reaction Ru(C6H6)(chd)* → Ru(chd)* + C6H6* on Ru(0001) precovered with 7.5 H per nm², 1.59 nm² cell, chd: 1,3-cyclohexadiene
functional: harmonic transition-state theory on r2SCAN+rVV10//rev-vdW-DF2
remark: the same calculation in rev-vdW-DF2 missed its lab check on clean surfaces' barriers; the path may rise further; any barrier to entering the layer is left out; only an estimate, as no saddle converged; may be too fast, as any rise to the separated fragments isn't counted
log10 of the reactive sticking coefficient at 300 °C, neglecting site blocking by the layer: 0.0

the reaction O2* → 2 O* on Ir(111) precovered with 1.2 (EtCp) per nm², 1.61 nm² cell
functional: harmonic transition-state theory on r2SCAN+rVV10//rev-vdW-DF2
remark: the same calculation in rev-vdW-DF2 missed its lab check on clean surfaces' barriers; any barrier to entering the layer is left out
log10 of the reactive sticking coefficient at 300 °C, neglecting site blocking by the layer: 0.0

surface reaction MoCl₄_ads → MoCl₃_ads + Cl_ads on Mo(110) with 23.2 × 10¹⁴ cm⁻² of preadsorbed B, surface cell area 1.12 nm²
functional: harmonic transition-state theory on rev-vdW-DF2
remark: this method missed its lab check on clean surfaces' barriers; the barrier may be too low, as DFT didn't follow the whole path; may be too fast, as any rise to the separated fragments isn't counted
common logarithm of the reaction probability per molecule striking the surface from the gas at 300 °C: 0.0

reaction TiCl4* → TiCl3* + Cl* on Si-terminated C54-TiSi2(111) precovered with 5.9 Cl per nm², surface cell area 1.36 nm²
functional: harmonic transition-state theory on RPBE//rev-vdW-DF2
remark: the surface itself rearranges; may be too fast, as any rise to the separated fragments isn't counted
log10 of the reactive sticking coefficient at 300 °C, neglecting site blocking by the layer: -21.8